Calculated properties

atomic F adsorbate/CoSi₂(110) (mixed Co/Si termination) by RPBE//rev-vdW-DF2 (remark: the same calculation in rev-vdW-DF2 missed its lab check on binding energies) => harmonic-oscillator adsorption free energy at 10 Pa, 200 °C -3.60 eV, harmonic-oscillator adsorption free energy at 10 Pa, 300 °C -3.39 eV, harmonic-oscillator adsorption free energy at 10 Pa, 400 °C -3.18 eV